rVV10 predicts that MoReS4 (space group P-6m2) (on the lattice of MoReSe4) has a mean distance to the nearest neighbour of 2.456 Å and a mean distance from the S site to its 3 nearest neighbours of 2.456 Å.
DFT-PBE predicts that Cu₂AuAg (space group Pmm2) has a density of states within about 0.2 eV of the Fermi level of 0.296 states/eV per atom.
GFN1-xTB (tight binding) gives TaRu₁₁ (space group R32) (remark: without LO-TO splitting) a highest zone-center phonon frequency of 212 cm-1.
DFT-PBE gives a two-dimensional structure of GeTe an ionization energy of 4.5 eV.